gaseous CHICO, p = 10 Pa, p(N2) = 100 Pa by unimolecular rate theory on ωB97M-V//PBE0-D3(BJ) (remark: this method missed its lab check on main-group rates; faster routes may be missing) => log10(k_max / s⁻¹) for total one-step unimolecular decomposition at 100 °C, with k_max an upper bound -17.3, log10(k_max / s⁻¹) for total one-step unimolecular decomposition at 200 °C, with k_max an upper bound -11.1, log10(k_max / s⁻¹) for total one-step unimolecular decomposition at 300 °C, with k_max an upper bound -7.1, log10(k_max / s⁻¹) for total one-step unimolecular decomposition at 400 °C, with k_max an upper bound -4.3, lower bound on decomposition temperature T_dec, defined by a total one-step unimolecular rate of 0.01 s⁻¹ 520 °C
gaseous W(CH3)6, p = 10 Pa, p(N2) = 100 Pa by unimolecular rate theory on ωB97M(2)//PBE0-D3(BJ) (remark: the same calculation in ωB97M-V missed its lab check on main-group rates) => log10(k_max / s⁻¹) for total one-step unimolecular decomposition at 100 °C, with k_max an upper bound -3.0, log10(k_max / s⁻¹) for total one-step unimolecular decomposition at 200 °C, with k_max an upper bound 1.8, log10(k_max / s⁻¹) for total one-step unimolecular decomposition at 300 °C, with k_max an upper bound 4.8, log10(k_max / s⁻¹) for total one-step unimolecular decomposition at 400 °C, with k_max an upper bound 6.1, lower bound on decomposition temperature T_dec, defined by a total one-step unimolecular rate of 0.01 s⁻¹ 115 °C
gaseous NbBr5, p = 10 Pa, p(N2) = 100 Pa by unimolecular rate theory on PBE0-D3(BJ) (remark: the same calculation in ωB97M-V missed its lab check on main-group rates) => log10(k_max / s⁻¹) for total one-step unimolecular decomposition at 100 °C, with k_max an upper bound -12.3, log10(k_max / s⁻¹) for total one-step unimolecular decomposition at 200 °C, with k_max an upper bound -6.2, log10(k_max / s⁻¹) for total one-step unimolecular decomposition at 300 °C, with k_max an upper bound -2.6, log10(k_max / s⁻¹) for total one-step unimolecular decomposition at 400 °C, with k_max an upper bound -0.3, lower bound on decomposition temperature T_dec, defined by a total one-step unimolecular rate of 0.01 s⁻¹ 325 °C
gaseous CF2CCHC(CF2)OH, p = 10 Pa, p(N2) = 100 Pa by unimolecular rate theory on ωB97M(2)//PBE0-D3(BJ) (remark: the same calculation in ωB97M-V missed its lab check on main-group rates; faster routes may be missing) => log10(k_max / s⁻¹) for total one-step unimolecular decomposition at 100 °C, with k_max an upper bound -30.6, log10(k_max / s⁻¹) for total one-step unimolecular decomposition at 200 °C, with k_max an upper bound -20.6, log10(k_max / s⁻¹) for total one-step unimolecular decomposition at 300 °C, with k_max an upper bound -14.1, log10(k_max / s⁻¹) for total one-step unimolecular decomposition at 400 °C, with k_max an upper bound -9.5, lower bound on decomposition temperature T_dec, defined by a total one-step unimolecular rate of 0.01 s⁻¹ 665 °C
gaseous AlH2(MeCp), p = 10 Pa, p(N2) = 100 Pa by unimolecular rate theory on ωB97M(2)//PBE0-D3(BJ) (remark: the same calculation in ωB97M-V missed its lab check on main-group rates) => log10(k_max / s⁻¹) for total one-step unimolecular decomposition at 100 °C, with k_max an upper bound -14.9, log10(k_max / s⁻¹) for total one-step unimolecular decomposition at 200 °C, with k_max an upper bound -9.0, log10(k_max / s⁻¹) for total one-step unimolecular decomposition at 300 °C, with k_max an upper bound -5.1, log10(k_max / s⁻¹) for total one-step unimolecular decomposition at 400 °C, with k_max an upper bound -2.4, lower bound on decomposition temperature T_dec, defined by a total one-step unimolecular rate of 0.01 s⁻¹ 415 °C
gaseous CoF2, p = 10 Pa, p(N2) = 100 Pa by unimolecular rate theory on r²SCAN-D4//PBE0-D3(BJ) (remark: the same calculation in ωB97M-V missed its lab check on main-group rates; the program warned about an electronic state) => log10(k_max / s⁻¹) for total one-step unimolecular decomposition at 100 °C, with k_max an upper bound -61.9, log10(k_max / s⁻¹) for total one-step unimolecular decomposition at 200 °C, with k_max an upper bound -46.5, log10(k_max / s⁻¹) for total one-step unimolecular decomposition at 300 °C, with k_max an upper bound -36.5, log10(k_max / s⁻¹) for total one-step unimolecular decomposition at 400 °C, with k_max an upper bound -29.5
gaseous Pt(CH3)2(CO)2, 10 Pa in 100 Pa of N2 by unimolecular rate theory on ωB97M-V//PBE0-D3(BJ) (remark: this method missed its lab check on main-group rates) => log10(k_max / s⁻¹) for total one-step unimolecular decomposition at 100 °C, with k_max an upper bound -1.1, log10(k_max / s⁻¹) for total one-step unimolecular decomposition at 200 °C, with k_max an upper bound 2.3, log10(k_max / s⁻¹) for total one-step unimolecular decomposition at 300 °C, with k_max an upper bound 4.1, log10(k_max / s⁻¹) for total one-step unimolecular decomposition at 400 °C, with k_max an upper bound 5.1, lower bound on decomposition temperature T_dec, defined by a total one-step unimolecular rate of 0.01 s⁻¹ 85 °C
gaseous CH3CH2C(O)CHCHCCH, 10 Pa in 100 Pa of N2 by unimolecular rate theory on ωB97M-V//PBE0-D3(BJ) (remark: this method missed its lab check on main-group rates; faster routes may be missing) => log10(k_max / s⁻¹) for total one-step unimolecular decomposition at 100 °C, with k_max an upper bound -23.4, log10(k_max / s⁻¹) for total one-step unimolecular decomposition at 200 °C, with k_max an upper bound -14.1, log10(k_max / s⁻¹) for total one-step unimolecular decomposition at 300 °C, with k_max an upper bound -8.0, log10(k_max / s⁻¹) for total one-step unimolecular decomposition at 400 °C, with k_max an upper bound -3.7, lower bound on decomposition temperature T_dec, defined by a total one-step unimolecular rate of 0.01 s⁻¹ 450 °C